First-principles data

MnFe4Pt3 (Pm) (-2% biaxial strain in the (001) plane) was studied in r2SCAN, where its volume equals 13 Å³/atom.
hexagonal YCo2Mg3 (P6/mmm, hexagonal) was studied in PBEsol, where its density of states within about 0.2 eV of the Fermi level equals 0.975 states/eV per atom, its spin polarisation near the Fermi level equals -50.91 %, its shear modulus (Hill average) equals 36.24 GPa, its Young's modulus (Hill average) equals 93.06 GPa, its elastic constant C11 equals 109.0 GPa and its elastic constant C12 equals 53.74 GPa.